First-principles data

MgCu2S2 [P-3m1] / r2SCAN shifted to the HSE06 gap / ordinary-ray index of refraction at a wavelength of 589 nm 2.83 / refractive index along the c axis at 589 nm 2.96
RhYF6 [R-3] / r2SCAN shifted to the HSE06 gap / ordinary-ray index of refraction at a wavelength of 589 nm 1.58 / refractive index along the c axis at 589 nm 1.59
CrGaF6 [R-3] / r2SCAN+U shifted to the HSE06 gap / ordinary-ray index of refraction at a wavelength of 589 nm 1.53 / refractive index along the c axis at 589 nm 1.54
Li3MnFeO6 [C2] / r2SCAN+U shifted to the HSE06 gap / refractive index at 589 nm normal to the ab plane 2.47 / n (E ∥ b, λ = 589 nm) 2.89 / index of refraction for a-polarized light (589 nm) 2.93
HfPbS3 [Pnma] / r2SCAN shifted to the HSE06 gap / index of refraction for a-polarized light (589 nm) 3.04 / n (E ∥ b, λ = 589 nm) 3.14 / refractive index along the c axis at 589 nm 2.97
VMnCs2S4 [Fddd] / r2SCAN+rVV10 shifted to the HSE06 gap / index of refraction for a-polarized light (589 nm) 3.00 / n (E ∥ b, λ = 589 nm) 2.10 / refractive index along the c axis at 589 nm 2.08
CuB2C8N8 [C2/m] / r2SCAN+rVV10 shifted to the HSE06 gap / refractive index at 589 nm for light polarized at 36° to a 1.59 / n (E ∥ b, λ = 589 nm) 1.60 / refractive index at 589 nm at 40° to the c axis 1.60
PbK2GeBr6 [R3] / r2SCAN+rVV10 shifted to the HSE06 gap / ordinary-ray index of refraction at a wavelength of 589 nm 2.36 / refractive index along the c axis at 589 nm 2.32
NdLaCl6 [P-6] / r2SCAN+rVV10 shifted to the HSE06 gap / ordinary-ray index of refraction at a wavelength of 589 nm 1.91 / refractive index along the c axis at 589 nm 1.95
C15H13BrCl2N2O3 [P-1] / r2SCAN+rVV10 shifted to the HSE06 gap / refractive index at 589 nm for light polarized at 30° to a 1.56 / refractive index at 589 nm at 32° to the c axis 1.97 / refractive index at 589 nm nearly normal to the ac plane 2.03
FrLaSe2O8 [P-3] / r2SCAN shifted to the HSE06 gap / ordinary-ray index of refraction at a wavelength of 589 nm 1.62 / refractive index along the c axis at 589 nm 1.65
MoZnSr2O6 [C2/m] / r2SCAN shifted to the HSE06 gap / n (E ∥ b, λ = 589 nm) 2.29 / refractive index at 589 nm for light polarized at 5° to a 2.30 / refractive index at 589 nm nearly normal to the ab plane 2.31
Lu2BaO4 [Cmcm] / r2SCAN shifted to the HSE06 gap / index of refraction for a-polarized light (589 nm) 2.03 / n (E ∥ b, λ = 589 nm) 2.01 / refractive index along the c axis at 589 nm 1.97
NpUBa2O6 [P-1] / r2SCAN+U shifted to the HSE06 gap / refractive index at 589 nm at 20° to the c axis 2.17 / refractive index at 589 nm for light polarized at 16° to a 2.21 / refractive index n at 22° from [010] (λ = 589 nm) 2.23
PdCo2KBr8 [P-1] / r2SCAN+U+rVV10 shifted to the HSE06 gap / refractive index at 589 nm nearly normal to the ab plane 2.27 / n(589 nm) nearly ⊥ bc 2.36 / refractive index n at 10° from [010] (λ = 589 nm) 2.65
ZnCs3H5 [I4/mcm] / r2SCAN shifted to the HSE06 gap / ordinary-ray index of refraction at a wavelength of 589 nm 1.79 / refractive index along the c axis at 589 nm 1.81
CsAgYBr6 [C2] / r2SCAN+rVV10 shifted to the HSE06 gap / refractive index at 589 nm for light polarized at 38° to a 1.73 / refractive index at 589 nm at 43° to the c axis 2.35 / n (E ∥ b, λ = 589 nm) 2.90
SnCrTlS4 [Pm] / r2SCAN+rVV10 shifted to the HSE06 gap / refractive index at 589 nm for light polarized at 51° to a 2.98 / refractive index at 589 nm at 35° to the c axis 3.14 / n (E ∥ b, λ = 589 nm) 3.14
V2F7 [C2/c] / r2SCAN+U shifted to the HSE06 gap / refractive index at 589 nm nearly normal to the ab plane 1.55 / refractive index at 589 nm for light polarized at 9° to a 1.62 / n (E ∥ b, λ = 589 nm) 1.70
C8H6O2 [P2_1/c] / r2SCAN+rVV10 shifted to the HSE06 gap / n (E ∥ b, λ = 589 nm) 1.64 / refractive index at 589 nm for light polarized at 8° to a 1.86 / refractive index at 589 nm nearly normal to the ab plane 2.10
SnMnK2Cl6 [P-1] / r2SCAN+U+rVV10 shifted to the HSE06 gap / refractive index n at 24° from [010] (λ = 589 nm) 1.92 / refractive index at 589 nm for light polarized at 12° to a 1.93 / refractive index at 589 nm at 53° to the c axis 1.95
MoBa3NaO6 [C2/c] / r2SCAN+U shifted to the HSE06 gap / refractive index at 589 nm for light polarized at 37° to a 1.82 / n (E ∥ b, λ = 589 nm) 1.94 / refractive index at 589 nm at 34° to the c axis 2.09
MnHg3Br8 [R-3m] / r2SCAN+U+rVV10 shifted to the HSE06 gap / ordinary-ray index of refraction at a wavelength of 589 nm 2.26 / refractive index along the c axis at 589 nm 2.21
ZrZnBi2O6 [R3] / r2SCAN shifted to the HSE06 gap + SOC / ordinary-ray index of refraction at a wavelength of 589 nm 2.47 / refractive index along the c axis at 589 nm 2.37